First-principles data

- TiSn2S3Se3 (space group P3m1, trigonal): rev-vdW-DF2 E_f -0.7 eV atom⁻¹